- Ca<sub>2</sub>MgPAs [Cmc2<sub>1</sub>, orthorhombic], +0.8% isotropic strain within the (010) plane: PET-OMat-S (machine-learned potential) atomic volume 25.1 Å³ per atom
- MoRu<sub>5</sub> [P-62m, hexagonal]: PET-OMAD-S (machine-learned potential) atomic volume 13.6 Å³ per atom
- SnZnHg4Se4Te2 [Cm], at 4 GPa: r²SCAN atomic volume 26.8 Å³ per atom
- RbTlSe [R3m, rhombohedral]: r²SCAN atomic volume 37.7 Å³ per atom